First-principles data

A neutral Zr vacancy (17-fold site) in Zr5Sb3S (space group P-31m) (54-atom cell) was studied in PBEsol, where its average DOS within approximately ±0.4 eV of the Fermi level equals 0.553 states/eV per atom.
Within HISS, a neutral Ga antisite on the Cu site in orthorhombic Au$_4$CuGa$_2$ (space group Pbam, #55) (28-atom supercell) is found to have an average DOS within approximately ±0.4 eV of the Fermi level of 0.220 states/eV per atom.